{"compound": "KPBr₄", "space_group": "P2₁/c", "method": "r2SCAN+rVV10", "average atomic basin volume of potassium from Bader analysis [Å³]": 22.3, "average atomic basin volume of phosphorus from Bader analysis [Å³]": 17.7, "average atomic basin volume of bromine from Bader analysis [Å³]": 38.1}
{"compound": "YAg2Te3", "space_group": "C2/m", "method": "DFT-HSE06", "theoretical band gap with SOC [eV]": 0.00}